DFT results

crystal	symmetry	method	remark	excess enthalpy over a mechanical mixture of Imm2 In5P2Sb3 and Imm2 Ga5P2Sb3 [meV atom⁻¹]
GaIn4P2Sb3	Cm, No. 8	SCAN	doubtful: it includes the strain energy of another functional's geometry	19.15
InGa4P2Sb3	Imm2	r²SCAN	-	15.17